DFT results

When a (021)-oriented orthorhombic ZnNiP₂ surface (Cmcm) (spin polarisation off) is calculated with DFT-r2SCAN, the surface formation energy is 0.63 J/m².
When a (110)-oriented cubic MnVK₂H₆ surface (Fm3̄m) is calculated with r2SCAN+rVV10, the surface formation energy is 0.92 J/m².